Computed values

Compound  Space group  Functional  Result
CuHg2BS4  I-4  r2SCAN shifted to the HSE06 gap  ordinary refractive index at 589 nm 3.37; index of refraction for c-polarized light (589 nm) 2.98
Na5MoO4N  Cmcm  r2SCAN shifted to the HSE06 gap  index of refraction along a at a wavelength of 589 nm 1.87; index of refraction along b at a wavelength of 589 nm 1.94; index of refraction for c-polarized light (589 nm) 1.86
KAgVBr6  C2  r2SCAN+U+rVV10 shifted to the HSE06 gap  589 nm refractive index along an indicatrix axis inclined at 29° to a 1.72; index of refraction along b at a wavelength of 589 nm 3.14; refractive index at 589 nm at 34° to the c axis 2.45
SnGeS2  Pmc21  r2SCAN+rVV10 shifted to the HSE06 gap  index of refraction along a at a wavelength of 589 nm 4.32; index of refraction along b at a wavelength of 589 nm 4.30; index of refraction for c-polarized light (589 nm) 4.45
C14H21NO  P21  r2SCAN+rVV10 shifted to the HSE06 gap  index of refraction along b at a wavelength of 589 nm 1.66; refractive index at 589 nm at 13° to the c axis 1.66; 589 nm refractive index along an indicatrix axis inclined at 24° to a 1.70
La2MgIrO6  P21/c  r2SCAN shifted to the HSE06 gap  refractive index approximately perpendicular to (001) at a wavelength of 589 nm 0.69; index of refraction along b at a wavelength of 589 nm 0.92; 589 nm refractive index along an indicatrix axis inclined at 8° to a 1.35
K2PdBr2Cl2  Pmm2  r2SCAN+rVV10 shifted to the HSE06 gap  index of refraction along a at a wavelength of 589 nm 1.65; index of refraction along b at a wavelength of 589 nm 1.94; index of refraction for c-polarized light (589 nm) 1.93
Lu2Co(SO4)2(TeO3)2  P-1  r2SCAN+U shifted to the HSE06 gap  refractive index at 589 nm at 27° to the c axis 1.76; 589 nm refractive index along an indicatrix axis inclined at 46° to a 1.85; 589 nm refractive index along an indicatrix axis inclined at 44° to a 1.86